Compound  Case  Method  Remark  Energy change on moving Lu from the film's middle to the site, negative if favorable [eV per Lu]
a free-standing (-111) film of 6 cation layers cut from monoclinic (P21/c) HfO2  bare, doped with 2 Lu for Hf and 1 O vacancy per 44 Å² cell, dopants in the second cation layer  LDA on r²SCAN+rVV10 geometries  the same calculation in r2SCAN+rVV10 missed its lab check; includes a move of the O vacancy to the surface  -0.606